We ran DFT-r2SCAN on KMgSbTe (P4/nmm) and found that its magnetic moment per atom is 0.0 Bohr magnetons per atom.
We ran DFT-r2SCAN on AlGa2Ru (P42nm) and found that its mean atomic volume is 17 Å^3/atom.
We ran r2SCAN+U on Pb2MoO4 (P21/c) (temperature: 300) and found that its r2SCAN+U BTE 4ph share of heat-carrying phonon scattering at room temperature is 12.2 % and its phonon mean free path at 50% cumulative lattice thermal conductivity at room temperature (BTE, r2SCAN+U) is 47.3 nm.
We ran Boltzmann equation in r2SCAN+rVV10 on Ga3NaP4Sn (P3m1) (temperature: 300) and found that its r2SCAN BTE lattice thermal conductivity at room temperature, averaged over x, y and z is 8.89 W/m·K, its lattice thermal conductivity along the least conductive direction at room temperature (dispersion-corrected r2SCAN) is 1.81 W/m·K, its ratio of the largest to the smallest principal lattice thermal conductivity at room temperature in r2SCAN with van der Waals interactions is 6.8, its mean fractional phonon linewidth ⟨Γ/ω⟩ at room temperature from vdW-corrected r²SCAN is 1.0 % and its fractional contribution of intermode tunnelling to κph at room temperature from the phonon Boltzmann equation in r2SCAN is 0.77 %.
When Dy2Se5 (Cmcm) is calculated with r2SCAN+rVV10, the mass density is 7.49 g cm⁻³, the E_compound − E_competing phases is 14 meV/atom and the density of states at the Fermi level is 0.14 per eV per atom.
We ran DFT-r2SCAN on Al6Ca2Cu3Zn8 (R-3m) and found that its bulk elastic modulus is 89 GPa.
We ran DFT-r2SCAN on a (310) slab of HfNiTa (P4/mbm) (non-spin-polarized) and found that its E_vac − EF is 4.0 eV.
We ran r2SCAN+U on GeMnO5Ti (Pnma) and found that its magnetic moment per atom is 0.0 Bohr magnetons per atom.
We ran DFT-r2SCAN on C2MgRe (P63/mmc) and found that its bulk elastic modulus is 229 GPa.
When CuKLa2O4 (P-3m1) is calculated with r2SCAN+U, the mass density is 5.03 g cm⁻³ and the E_compound − E_competing phases is 38 meV/atom.
We ran DFT-r2SCAN on ZnSi2PN5 (P21) and found that its mean atomic volume is 11 Å^3/atom.
When pyrochlore Gd2O7Sn2 is calculated with DFT-r2SCAN, the min ω_opt(Γ) is 62 cm^-1.